Computed values

| crystal | symmetry | method | root-mean-square displacement of Ba along one axis at 0 K [angstrom] | root-mean-square displacement of Ru along one axis at 0 K [angstrom] | root-mean-square displacement of O along one axis at 0 K [angstrom] | root-mean-square displacement of N along one axis at 0 K [angstrom] |
|---|---|---|---|---|---|---|
| rhombohedral Ba6Ru2ON6 | No. 148 | DFT-r2SCAN | 0.041 | 0.038 | 0.066 | 0.070 |